Computed values

r2SCAN+rVV10 predicts that rhombohedral Ge4Te3Se (R-3m, #166) has a formation enthalpy of -0.10 eV atom⁻¹. r2SCAN predicts that double perovskite La2NiRuO6 has a formation enthalpy of -2.51 eV atom⁻¹. r2SCAN predicts that orthorhombic BeSiO3 (Aem2, #39) has a formation enthalpy of -2.99 eV atom⁻¹. r2SCAN predicts that Re3Ru2OsB9 (P63mc) has a formation enthalpy of -0.39 eV atom⁻¹. r2SCAN+U predicts that YVO4 (I41/amd) has a formation enthalpy of -3.22 eV atom⁻¹. r2SCAN gives cubic Mn-Ru-Sn compound MnRuSn (F-43m, #216) a formation enthalpy of -0.01 eV atom⁻¹. r2SCAN+rVV10 gives trigonal Ra7BaPt2Te2 (radium barium platinum telluride) (P3m1, #156) a formation enthalpy of -0.93 eV atom⁻¹. r2SCAN predicts that monoclinic Ti-Nb compound TiNb3 (P2/m, #10) has a formation enthalpy of 0.02 eV atom⁻¹.